DFT results

N5TaW4 [P-6m2], neutral Ta monovacancy, 40-atom simulation cell | r²SCAN | DOS near E_F (about ±0.4 eV) 0.407 states/eV per atom